crystal & case & method & remark & ionisation energy [eV] \\
\hline
SnSb$_2$Te$_4$ & sheet, +1.2% in-plane biaxial strain & PBE & - & 5.03 \\
InSe & sheet, +0.5% biaxial strain in its plane & vdW-DF-cx & - & 6.10 \\
GeBiSbS4 & sheet & MS2 & doubtful & 6.12 \\
W$_2$MoTe$_6$ & sheet & SCAN & - & 4.84 \\
Bi$_2$Se$_2$Te & sheet, +1% in-plane biaxial strain & PBE & - & 5.98 \\
Sn2S3Se & sheet & PBE & doubtful & 6.55 \\
CuI & sheet & PBEsol+D3 & - & 4.48 \\
Cd2In2O5 & sheet & PBEsol & - & 7.72 \\
InGaS2 & sheet & r2SCAN & doubtful & 6.43 \\
Sn$_3$PbO$_4$ & sheet & PBEsol & doubtful & 5.47 \\
ordered W$_{0.5}$Mo$_{0.5}$O$_3$ & sheet, +4.5% in-plane biaxial strain & rVV10 & doubtful & 9.13 \\
ordered AlSe$_{0.5}$S$_{0.5}$ & sheet & PBEsol & - & 6.06 \\